| Compound | Space group | Case | Method | Remark | Result |
|---|---|---|---|---|---|
| ScTiNi4Al2 | P4/mmm | In substituting for Al (14-fold site), 1 in 8 | LDA | doubtful: it includes the strain energy of another functional's geometry | substitution energy 0.62 eV |
| InGaAl₄SbAs₅ | Cm | - | PBEsol+D3 | doubtful: it includes the strain energy of another functional's geometry | energy of mixing from InGaAl4Sb6 and InGaAl4As6 in the Cm structure 26.03 meV/atom |